## tetragonal SnGe2 (I41/amd)
N12 results
remark: doubtful: it includes the strain energy of another functional's geometry
heat of formation: 0.1 eV atom⁻¹

## monoclinic SrLa2Al2Ge4 (Cm)
PET-OMAD-S (machine-learned potential) results
heat of formation: -0.6 eV atom⁻¹

## monoclinic HfRuCo2B (P2/m)
PBEsol+DMFT results
largest paramagnetic-state d-shell local moment at long times: 0.298 μ_B
highest instantaneous on-site magnetic moment of the d electrons: 1.448 μ_B

## orthorhombic Al2B3N5 (Imm2), Ga_B (site 2 of 2), 1 in 15
mBEEF results
remark: doubtful: it includes the strain energy of another functional's geometry
substitution energy: 1.5 eV